DFT-r2SCAN predicts that a Zn atom (bonded to 4 O at 1.91 to 2.05 Å) in amorphous In-Zn oxide (In:Zn = 1:2) (defect-free, quenched sample 2) (remark: such values missed their lab check; a learned potential made the glass) has a ⁶⁷Zn quadrupolar coupling constant C_Q of 39.7 MHz and a quadrupolar asymmetry parameter η_Q of 0.19. HSE06 on r²SCAN geometries gives a Zn atom (bonded to 5 O at 1.95 to 2.20 Å) in low-density amorphous InGaZnO4 (5.53 g/cm³) (defect-free quenched configuration #5) (remark: such values missed their lab check; a learned potential made the glass) a ⁶⁷Zn quadrupolar coupling constant C_Q of -23.5 MHz. r²SCAN with semicore states gives a Zn atom (bonded to 4 O at 1.96 to 2.05 Å) (the lower in coupling of 2 such) in amorphous In-Ga-Zn oxide (In:Ga:Zn = 1:1:4) (defect-free, quenched sample 4) (remark: such values missed their lab check; a learned potential made the glass) a ⁶⁷Zn quadrupolar coupling constant C_Q of 18.9 MHz. HSE06 on r²SCAN geometries predicts that a Zn atom (bonded to 4 O; 2.60 Å from the defect) at interstitial H (charge +1; as a hydroxyl; nearest metals Zn at 2.6 Å, Zn at 2.7 Å, Zn at 2.8 Å, Zn at 3.0 Å and Zn at 3.0 Å) in amorphous Ga-Zn mixed oxide with a molar Ga-to-Zn ratio of 1:5 (remark: such values missed their lab check; a learned potential made the glass; includes a lasting rearrangement of the glass) has a ⁶⁷Zn quadrupolar coupling constant C_Q of -23.5 MHz. LAK on r²SCAN geometries predicts that a Zn atom (bonded to 4 O at 1.91 to 2.06 Å) in a-InGaZnO (In:Ga:Zn = 10:1:1) (defect-free quenched configuration #3) (remark: such values missed their lab check; a learned potential made the glass; the sign means little, as η is near 1) has a ⁶⁷Zn quadrupolar coupling constant C_Q of -19.1 MHz. DFT-r2SCAN predicts that a Zn atom (bonded to 4 O; 3.54 Å from the defect) at interstitial H (charge -1; as H on metal; nearest metals In at 1.8 Å, Ga at 2.2 Å, Zn at 2.3 Å, In at 3.1 Å and In at 3.3 Å) in a-InGaZnO (In:Ga:Zn = 3:1:2) (remark: such values missed their lab check; a learned potential made the glass; usually not the lowest form at this charge) has a ⁶⁷Zn quadrupolar coupling constant C_Q of -18.8 MHz and a quadrupolar asymmetry parameter η_Q of 0.80. DFT-r2SCAN predicts that a Zn atom (bonded to 4 O at 1.92 to 2.08 Å) in a-InGaZnO (In:Ga:Zn = 4:1:1) (defect-free quenched configuration #3) (remark: such values missed their lab check; a learned potential made the glass) has a ⁶⁷Zn quadrupolar coupling constant C_Q of 23.4 MHz and a quadrupolar asymmetry parameter η_Q of 0.27. LAK on r²SCAN geometries gives a Zn atom (bonded to 5 O; 3.56 Å from the defect) at an O vacancy holding one H (charge -1; as H on metal; the missing O was bonded to 4 Zn; nearest metals Zn at 1.8 Å, Zn at 1.9 Å, Zn at 2.4 Å, Zn at 2.6 Å and Zn at 3.2 Å) in amorphous In-Zn mixed oxide with a molar In-to-Zn ratio of 1:5 (remark: such values missed their lab check; a learned potential made the glass; it may ionize in a larger cell; metals trap two of the electrons, and in HSE06 such forms are almost never as stable as charge +1) a ⁶⁷Zn quadrupolar coupling constant C_Q of 20.0 MHz. HSE06 on r²SCAN geometries predicts that a Zn atom (bonded to 3 O and 1 H; to 4 O without the defect; 1.76 Å from the defect) at interstitial H (charge -1; as H on metal; nearest metals Zn at 1.6 Å, Zn at 1.8 Å, Zn at 2.8 Å, Zn at 3.2 Å and Ga at 3.3 Å) in amorphous Ga-Zn mixed oxide with a molar Ga-to-Zn ratio of 1:2 (remark: such values missed their lab check; a learned potential made the glass; usually not the lowest form at this charge; includes a lasting rearrangement of the glass; the sign means little, as η is near 1) has a ⁶⁷Zn quadrupolar coupling constant C_Q of -15.4 MHz. LAK on r²SCAN geometries predicts that a Zn atom (bonded to 4 O; 3.88 Å from the defect) at interstitial H (charge -1; as H on metal; nearest metals Ga at 1.6 Å, Zn at 1.9 Å, Zn at 2.6 Å, Ga at 2.7 Å and Ga at 3.1 Å) in amorphous In-Ga-Zn oxide (In:Ga:Zn = 1:3:6) (remark: such values missed their lab check; a learned potential made the glass; usually not the lowest form at this charge) has a ⁶⁷Zn quadrupolar coupling constant C_Q of 20.5 MHz. HSE06 on r²SCAN geometries gives a Zn atom (bonded to 5 O; 3.23 Å from the defect) at interstitial H (charge -1; as H on metal; nearest metals Zn at 1.8 Å, In at 1.9 Å, Zn at 2.0 Å, Zn at 3.0 Å and In at 3.1 Å) in amorphous In-Zn oxide (In:Zn = 1:1) (remark: such values missed their lab check; a learned potential made the glass; it may ionize in a larger cell; usually not the lowest form at this charge) a ⁶⁷Zn quadrupolar coupling constant C_Q of 11.2 MHz. DFT-r2SCAN predicts that a Zn atom (bonded to 4 O; 3.12 Å from the defect) at an O vacancy (charge +2; the missing O was bonded to 1 In and 3 Zn; nearest metals Zn at 1.7 Å, In at 2.0 Å, Zn at 2.6 Å, Zn at 3.1 Å and Zn at 3.2 Å) in amorphous In-Zn mixed oxide with a molar In-to-Zn ratio of 1:3 (remark: such values missed their lab check; a learned potential made the glass) has a ⁶⁷Zn quadrupolar coupling constant C_Q of -17.6 MHz and a quadrupolar asymmetry parameter η_Q of 0.42. r²SCAN with semicore states gives a Zn atom (bonded to 4 O at 1.91 to 2.10 Å) in a-InGaZnO (In:Ga:Zn = 1:2:1) (defect-free quenched configuration #4) (remark: such values missed their lab check; a learned potential made the glass) a ⁶⁷Zn quadrupolar coupling constant C_Q of -27.5 MHz. HSE06 on r²SCAN geometries predicts that a Zn atom (bonded to 4 O at 1.89 to 2.01 Å) in a-InGaZnO (In:Ga:Zn = 1:1:2) (defect-free quenched configuration #3) (remark: such values missed their lab check; a learned potential made the glass) has a ⁶⁷Zn quadrupolar coupling constant C_Q of 18.7 MHz. DFT-r2SCAN predicts that a Zn atom (bonded to 5 O at 1.95 to 2.19 Å) in amorphous In-Ga-Zn oxide (In:Ga:Zn = 5:1:3) (defect-free, quenched sample 4) (remark: such values missed their lab check; a learned potential made the glass) has a ⁶⁷Zn quadrupolar coupling constant C_Q of 21.4 MHz and a quadrupolar asymmetry parameter η_Q of 0.74. HSE06 on r²SCAN geometries gives a Zn atom (bonded to 4 O; 3.69 Å from the defect) at an O vacancy (charge 0; the missing O was bonded to 1 In, 1 Ga and 1 Zn; nearest metals Ga at 1.5 Å, Zn at 1.6 Å, In at 2.2 Å, Zn at 3.3 Å and Zn at 3.4 Å) in a-InGaZnO (In:Ga:Zn = 2:1:2) (remark: such values missed their lab check; a learned potential made the glass) a ⁶⁷Zn quadrupolar coupling constant C_Q of 17.1 MHz. HSE06 on r²SCAN geometries predicts that a Zn atom (bonded to 3 O; to 4 O without the defect; 1.71 Å from the defect) at an O vacancy (charge 0; the missing O was bonded to 3 In and 1 Zn; nearest metals Zn at 1.7 Å, In at 1.8 Å, In at 2.2 Å, In at 2.6 Å and Zn at 3.5 Å) in a-InGaZnO (In:Ga:Zn = 2:1:1) (remark: such values missed their lab check; a learned potential made the glass; the sign means little, as η is near 1) has a ⁶⁷Zn quadrupolar coupling constant C_Q of 16.4 MHz. DFT-r2SCAN predicts that a Zn atom (bonded to 4 O at 1.88 to 2.10 Å) in amorphous Ga-Zn mixed oxide with a molar Ga-to-Zn ratio of 1:1 (defect-free quenched configuration #1) (remark: such values missed their lab check; a learned potential made the glass) has a ⁶⁷Zn quadrupolar coupling constant C_Q of -23.8 MHz and a quadrupolar asymmetry parameter η_Q of 0.80.